Simulation summary

Y2MnFeCl2 (space group P3m1)
functional: r2SCAN+rVV10
reflectance at 450 nm: 33 %
reflectance at 550 nm: 37 %
reflectance at 633 nm: 34 %
reflectance at 650 nm: 34 %

La2Ag3Zn4Al (space group P-4m2)
functional: r²SCAN
reflectance at 450 nm: 54 %
reflectance at 550 nm: 59 %
reflectance at 633 nm: 59 %
reflectance at 650 nm: 60 %

LaMg3Ir (space group P21/m)
functional: r²SCAN
reflectance at 450 nm: 57 %
reflectance at 550 nm: 59 %
reflectance at 633 nm: 62 %
reflectance at 650 nm: 62 %

ZrRh4Zn2Si (space group P4/mmm)
functional: r²SCAN
reflectance at 450 nm: 54 %
reflectance at 550 nm: 52 %
reflectance at 633 nm: 50 %
reflectance at 650 nm: 49 %

SrGa2 (space group Imma)
functional: r²SCAN
reflectance at 450 nm: 62 %
reflectance at 550 nm: 58 %
reflectance at 633 nm: 54 %
reflectance at 650 nm: 54 %

Pt2Au7 (space group P-62m)
functional: r²SCAN
reflectance at 450 nm: 53 %
reflectance at 550 nm: 59 %
reflectance at 633 nm: 62 %
reflectance at 650 nm: 62 %

marcasite-type CoSb2
functional: r²SCAN
reflectance at 450 nm: 55 %
reflectance at 550 nm: 55 %
reflectance at 633 nm: 52 %
reflectance at 650 nm: 51 %

Cu3Ir3S8 (space group R-3m)
functional: r²SCAN
reflectance at 450 nm: 33 %
reflectance at 550 nm: 32 %
reflectance at 633 nm: 31 %
reflectance at 650 nm: 30 %

Mg2Pt9Zn (space group P4/mmm)
functional: r²SCAN
reflectance at 450 nm: 65 %
reflectance at 550 nm: 66 %
reflectance at 633 nm: 63 %
reflectance at 650 nm: 64 %

NbPt2Se3 (space group P21/m)
functional: r2SCAN+rVV10
reflectance at 450 nm: 42 %
reflectance at 550 nm: 43 %
reflectance at 633 nm: 40 %
reflectance at 650 nm: 39 %

IrInSn (space group F-43m)
functional: r²SCAN
reflectance at 450 nm: 41 %
reflectance at 550 nm: 43 %
reflectance at 633 nm: 41 %
reflectance at 650 nm: 44 %

Ti5Nb5P6 (space group Amm2)
functional: r²SCAN
reflectance at 450 nm: 54 %
reflectance at 550 nm: 55 %
reflectance at 633 nm: 58 %
reflectance at 650 nm: 59 %

Mn2Co2Ir2AlSi (space group P-4m2)
functional: r²SCAN
reflectance at 450 nm: 49 %
reflectance at 550 nm: 45 %
reflectance at 633 nm: 44 %
reflectance at 650 nm: 44 %

Sr2Pd3Sn4 (space group Fmmm)
functional: r²SCAN
reflectance at 450 nm: 55 %
reflectance at 550 nm: 58 %
reflectance at 633 nm: 60 %
reflectance at 650 nm: 59 %

Rh4InAs3 (space group Imm2)
functional: r²SCAN
reflectance at 450 nm: 45 %
reflectance at 550 nm: 53 %
reflectance at 633 nm: 54 %
reflectance at 650 nm: 54 %

Ni3Cu (space group Pm-3m)
functional: r²SCAN
reflectance at 450 nm: 60 %
reflectance at 550 nm: 64 %
reflectance at 633 nm: 68 %
reflectance at 650 nm: 69 %

Mg3Au5 (space group P4/mmm)
functional: r²SCAN
reflectance at 450 nm: 65 %
reflectance at 550 nm: 80 %
reflectance at 633 nm: 84 %
reflectance at 650 nm: 84 %

Y3Sc2Zn3 (space group Immm)
functional: r²SCAN
reflectance at 450 nm: 46 %
reflectance at 550 nm: 50 %
reflectance at 633 nm: 49 %
reflectance at 650 nm: 50 %

PdPtCu3 (space group C2/m)
functional: r²SCAN
reflectance at 450 nm: 58 %
reflectance at 550 nm: 64 %
reflectance at 633 nm: 66 %
reflectance at 650 nm: 67 %

NaHgIn (space group P-6m2)
functional: r²SCAN
reflectance at 450 nm: 58 %
reflectance at 550 nm: 81 %
reflectance at 633 nm: 81 %
reflectance at 650 nm: 81 %

Sr2RhO4 (space group I4/mmm)
functional: r²SCAN
reflectance at 450 nm: 18 %
reflectance at 550 nm: 21 %
reflectance at 633 nm: 18 %
reflectance at 650 nm: 18 %

ScRh3 (space group Pm-3m)
functional: r²SCAN
reflectance at 450 nm: 54 %
reflectance at 550 nm: 72 %
reflectance at 633 nm: 76 %
reflectance at 650 nm: 77 %

Sc2CrB6 (space group Pbam)
functional: r²SCAN
reflectance at 450 nm: 46 %
reflectance at 550 nm: 45 %
reflectance at 633 nm: 46 %
reflectance at 650 nm: 46 %

MgFe4Rh5 (space group P4/mmm)
functional: r²SCAN
reflectance at 450 nm: 60 %
reflectance at 550 nm: 59 %
reflectance at 633 nm: 58 %
reflectance at 650 nm: 58 %